{"formula": "triclinic ZnFePO5", "sg": "P-1", "case": "neutral vacant iron site (site 1 of 2), supercell size: 32 atoms, reference: pure elements", "xc": "r2SCAN", "formation energy E_f [eV]": 5.07}
{"formula": "orthorhombic Al7P2As5", "sg": "Imm2", "case": "neutral vacant arsenic site (site 3 of 3), supercell size: 28 atoms, reference: pure elements", "xc": "rMS-RPBEl", "remark": "doubtful: it includes the strain energy of another functional's geometry", "formation energy E_f [eV]": 3.99}
{"formula": "orthorhombic InGa6P2As5", "sg": "Imm2", "case": "neutral vacant arsenic site (site 1 of 5), supercell size: 28 atoms, reference: pure elements", "xc": "LDA", "remark": "doubtful: it includes the strain energy of another functional's geometry", "formation energy E_f [eV]": 2.61}
{"formula": "tetragonal Ag7Al", "sg": "P4/mmm", "case": "neutral vacant silver site (site 3 of 4), 32-site supercell, μ_Ag at the Ag-rich limit", "xc": "r²SCAN+rVV10", "remark": "doubtful: it includes the strain energy of another functional's geometry", "formation energy E_f [eV]": 1.03}
{"formula": "GaAl5As5Sb", "sg": "P3m1", "case": "neutral As-on-Al antisite (site 1 of 5), 48-atom cell, from the pure elements", "xc": "HSE06", "remark": "doubtful: it includes the strain energy of another functional's geometry", "formation energy E_f [eV]": 2.62}
{"formula": "UOTe", "sg": "P4/nmm", "case": "neutral O vacancy, 24-atom cell, from the pure elements", "xc": "PBEsol", "formation energy E_f [eV]": 5.74}
{"formula": "monoclinic In2Ga3AsSb4", "sg": "Cm", "case": "neutral antisite gallium on the indium sublattice (next to 3 As and 1 Sb), supercell size: 30 atoms, reference: pure elements", "xc": "LDA", "remark": "doubtful: it includes the strain energy of another functional's geometry", "formation energy E_f [eV]": 0.16}
{"formula": "tetragonal KNaWO2F4", "sg": "P4/nmm", "case": "neutral antisite tungsten on the sodium sublattice, supercell size: 36 atoms, reference: pure elements", "xc": "HSE06", "remark": "doubtful: it includes the strain energy of another functional's geometry", "formation energy E_f [eV]": 3.41}
{"formula": "tetragonal CePdSb2", "sg": "P4/nmm", "case": "neutral vacant palladium site, supercell size: 32 atoms, reference: pure elements", "xc": "HSE06", "remark": "doubtful: it includes the strain energy of another functional's geometry", "formation energy E_f [eV]": 1.25}
{"formula": "monoclinic Pt5PdGe2Si", "sg": "Cm", "case": "neutral vacant platinum site (site 2 of 3), supercell size: 27 atoms, reference: pure elements", "xc": "r²SCAN+D3(BJ)", "remark": "doubtful: it includes the strain energy of another functional's geometry", "formation energy E_f [eV]": 1.11}
{"formula": "SrZrCu10", "sg": "Pmmm", "case": "neutral Cu vacancy (site 2 of 5), 24-atom cell, from the pure elements", "xc": "r²SCAN+rVV10", "formation energy E_f [eV]": 1.10}
{"formula": "triclinic Sc3Si5", "sg": "P1", "case": "neutral vacant silicon site (3-fold site), 32-site supercell, μ_Si at the Si-rich limit", "xc": "r²SCAN+D3(BJ)", "formation energy E_f [eV]": 1.52}
{"formula": "tetragonal Rb3PtO4", "sg": "I4/mmm", "case": "neutral vacant oxygen site, supercell size: 32 atoms, reference: pure elements", "xc": "r2SCAN", "formation energy E_f [eV]": 0.46}
{"formula": "Sn3Si5C2Ge6", "sg": "P1", "case": "neutral H interstitial, 32-atom cell, from the pure elements", "xc": "PBEsol", "formation energy E_f [eV]": -1.00}
{"formula": "hexagonal Pu2Ir3Rh3B4", "sg": "P6/mmm", "case": "neutral vacant boron site (next to 6 Ir), supercell size: 24 atoms, reference: pure elements", "xc": "PBEsol", "formation energy E_f [eV]": 0.22}
{"formula": "tetragonal Hg2Zn3S4Se", "sg": "I-4m2", "case": "neutral antisite zinc on the mercury sublattice, supercell size: 30 atoms, reference: pure elements", "xc": "HSE06", "formation energy E_f [eV]": -1.42}